Calculated properties

With r2SCAN+rVV10, we obtain for amorphous Si25Se60Te15 (remark: a learned potential made the glass) an average Born effective charge of Se of -1.02 e, an average Born effective charge of Si of 2.27 e and an average Born effective charge of Te of 0.34 e. Calculations on 73.4HfO₂-15.8Al₂O₃-10.8Ta₂O₅ glass (mol%) with r2SCAN+rVV10 (remark: a learned potential made the glass) yield an average Born effective charge of Al of 3.05 e, an average Born effective charge of Hf of 4.96 e, an average Born effective charge of O of -2.37 e and an average Born effective charge of Ta of 5.80 e. Calculations on Sb₂₂Ge₁₄Se₆₄ glass with r2SCAN+rVV10 (remark: a learned potential made the glass) yield an average Born effective charge of Ge of 2.53 e, an average Born effective charge of Sb of 2.92 e and an average Born effective charge of Se of -1.56 e. With r2SCAN+rVV10, we obtain for 87.2HfO₂-10.3MgO-2.6La₂O₃ glass (mol%) (remark: a learned potential made the glass) an average Born effective charge of Hf of 4.94 e, an average Born effective charge of La of 4.32 e, an average Born effective charge of Mg of 2.19 e and an average Born effective charge of O of -2.47 e. Calculations on Hf₀.₅Al₀.₃₉Si₀.₁₁O₁.₄₇₅N₀.₂₂ glass with r2SCAN+rVV10 (remark: a learned potential made the glass) yield an average Born effective charge of Al of 2.91 e, an average Born effective charge of Hf of 4.69 e, an average Born effective charge of N of -2.66 e, an average Born effective charge of O of -2.23 e and an average Born effective charge of Si of 3.50 e. With r2SCAN+rVV10, we obtain for Ge₄₂S₃₈Te₂₀ glass (remark: a learned potential made the glass) an average Born effective charge of Ge of 2.27 e, an average Born effective charge of S of -1.86 e and an average Born effective charge of Te of -1.17 e. Calculations on amorphous Ge13Se57S30 with r2SCAN+rVV10 (remark: a learned potential made the glass) yield an average Born effective charge of Ge of 2.42 e, an average Born effective charge of S of -0.68 e and an average Born effective charge of Se of -0.19 e. With r2SCAN+rVV10, we obtain for 71.6In₂O₃-11.9Al₂O₃-16.5MgO glass (mol%) (remark: a learned potential made the glass) an average Born effective charge of Al of 2.79 e, an average Born effective charge of In of 3.22 e, an average Born effective charge of Mg of 2.05 e and an average Born effective charge of O of -2.10 e. With r2SCAN+rVV10, we obtain for Ge₄₀As₂₅S₃₅ glass (remark: a learned potential made the glass) an average Born effective charge of As of -0.27 e, an average Born effective charge of Ge of 2.01 e and an average Born effective charge of S of -2.03 e. Calculations on Si₀.₆₇La₀.₃₃O₀.₉₃₇N₀.₅₉₉ glass with r2SCAN+rVV10 (remark: a learned potential made the glass) yield an average Born effective charge of La of 4.05 e, an average Born effective charge of N of -2.43 e, an average Born effective charge of O of -2.13 e and an average Born effective charge of Si of 3.14 e. Calculations on amorphous Hf60W40 oxide with r2SCAN+rVV10 (remark: a learned potential made the glass; the cells have voids) yield an average Born effective charge of Hf of 5.19 e, an average Born effective charge of O of -2.19 e and an average Born effective charge of W of 5.34 e. With r2SCAN+rVV10, we obtain for Si₀.₈₇B₀.₁₃O₁.₃₃₆N₀.₃₉₉ glass (remark: a learned potential made the glass) an average Born effective charge of B of 2.06 e, an average Born effective charge of N of -1.95 e, an average Born effective charge of O of -1.67 e and an average Born effective charge of Si of 3.14 e. Calculations on Ge₂₈S₄₃Te₂₂Se₇ glass with r2SCAN+rVV10 (remark: a learned potential made the glass) yield an average Born effective charge of Ge of 2.56 e, an average Born effective charge of S of -1.52 e, an average Born effective charge of Se of -1.11 e and an average Born effective charge of Te of 0.04 e. With r2SCAN+rVV10, we obtain for Si₀.₆₈Al₀.₂₆B₀.₀₆O₁.₃₈₄N₀.₃₀₄ glass (remark: a learned potential made the glass) an average Born effective charge of Al of 2.72 e, an average Born effective charge of B of 2.10 e, an average Born effective charge of N of -2.01 e, an average Born effective charge of O of -1.73 e and an average Born effective charge of Si of 3.18 e. With r2SCAN+rVV10, we obtain for 62TiO₂-38MgO glass (mol%) (remark: a learned potential made the glass) an average Born effective charge of Mg of 2.28 e, an average Born effective charge of O of -2.36 e and an average Born effective charge of Ti of 4.76 e. With r2SCAN+rVV10, we obtain for 55.8Bi₂O₃-21.2Al₂O₃-23ZnO glass (mol%) (remark: a learned potential made the glass) an average Born effective charge of Al of 2.84 e, an average Born effective charge of Bi of 3.84 e, an average Born effective charge of O of -2.36 e and an average Born effective charge of Zn of 2.19 e. Calculations on Si₄₉Se₅₁ glass with r2SCAN+rVV10 (remark: a learned potential made the glass) yield an average Born effective charge of Se of -1.29 e and an average Born effective charge of Si of 1.34 e. With r2SCAN+rVV10, we obtain for B₄₀C₂₆N₂₉H₅ glass (2.965 g/cc) (remark: a learned potential made the glass; the glass is under strong stress) an average Born effective charge of B of 1.85 e, an average Born effective charge of C of -0.50 e, an average Born effective charge of H of 0.17 e and an average Born effective charge of N of -2.14 e. Calculations on 27.9Bi₂O₃-15Al₂O₃-14.3WO₃-42.9TeO₂ glass (mol%) with r2SCAN+rVV10 (remark: a learned potential made the glass) yield an average Born effective charge of Al of 3.02 e, an average Born effective charge of Bi of 4.15 e, an average Born effective charge of O of -2.16 e, an average Born effective charge of Te of 3.88 e and an average Born effective charge of W of 4.88 e. Calculations on amorphous Al56Hf44 oxynitride with 50% N with r2SCAN+rVV10 (remark: a learned potential made the glass) yield an average Born effective charge of Al of 2.80 e, an average Born effective charge of Hf of 4.51 e, an average Born effective charge of N of -2.80 e and an average Born effective charge of O of -2.36 e. With r2SCAN+rVV10, we obtain for 61SiO₂-39BaO glass (mol%) (remark: a learned potential made the glass) an average Born effective charge of Ba of 2.62 e, an average Born effective charge of O of -1.80 e and an average Born effective charge of Si of 3.08 e. With r2SCAN+rVV10, we obtain for amorphous Ge36Se36Te28 (remark: a learned potential made the glass) an average Born effective charge of Ge of 2.23 e, an average Born effective charge of Se of -1.67 e and an average Born effective charge of Te of -0.77 e. With r2SCAN+rVV10, we obtain for Si₄₄C₂₁H₃₅ glass (1.864 g/cc) (remark: a learned potential made the glass; the alloy has partly unmixed) an average Born effective charge of C of -2.40 e, an average Born effective charge of H of -0.48 e and an average Born effective charge of Si of 1.53 e. With r2SCAN+rVV10, we obtain for Sb₁₂In₁₁Te₇₇ glass (remark: a learned potential made the glass) an average Born effective charge of In of 3.22 e, an average Born effective charge of Sb of 3.57 e and an average Born effective charge of Te of -1.01 e. With r2SCAN+rVV10, we obtain for 57Ta₂O₅-43La₂O₃ glass (mol%) (remark: a learned potential made the glass) an average Born effective charge of La of 4.35 e, an average Born effective charge of O of -2.44 e and an average Born effective charge of Ta of 5.57 e. With r2SCAN+rVV10, we obtain for 44.2TiO₂-6.1Nb₂O₅-4.4Bi₂O₃-45.3TeO₂ glass (mol%) (remark: a learned potential made the glass) an average Born effective charge of Bi of 4.37 e, an average Born effective charge of Nb of 6.32 e, an average Born effective charge of O of -2.46 e, an average Born effective charge of Te of 4.42 e and an average Born effective charge of Ti of 5.26 e. Calculations on amorphous Ge25S75 with r2SCAN+rVV10 (remark: a learned potential made the glass) yield an average Born effective charge of Ge of 2.45 e and an average Born effective charge of S of -0.82 e. With r2SCAN+rVV10, we obtain for amorphous Si85Ge15 oxide (remark: a learned potential made the glass; the cells have voids) an average Born effective charge of Ge of 3.18 e, an average Born effective charge of O of -1.61 e and an average Born effective charge of Si of 3.23 e. With r2SCAN+rVV10, we obtain for 74.4SiO₂-11.1P₂O₅-14.4ZrO₂ glass (mol%) (remark: a learned potential made the glass) an average Born effective charge of O of -1.70 e, an average Born effective charge of P of 3.58 e, an average Born effective charge of Si of 3.37 e and an average Born effective charge of Zr of 4.54 e. Calculations on As₃₉Se₆₁ glass with r2SCAN+rVV10 (remark: a learned potential made the glass) yield an average Born effective charge of As of 1.70 e and an average Born effective charge of Se of -1.10 e. Calculations on amorphous Hf60Zr28Al12 oxide with r2SCAN+rVV10 (remark: a learned potential made the glass) yield an average Born effective charge of Al of 3.09 e, an average Born effective charge of Hf of 5.02 e, an average Born effective charge of O of -2.48 e and an average Born effective charge of Zr of 5.09 e. With r2SCAN+rVV10, we obtain for 76SnO₂-13ZnO-11GeO₂ glass (mol%) (remark: a learned potential made the glass) an average Born effective charge of Ge of 3.73 e, an average Born effective charge of O of -2.05 e, an average Born effective charge of Sn of 4.12 e and an average Born effective charge of Zn of 2.30 e.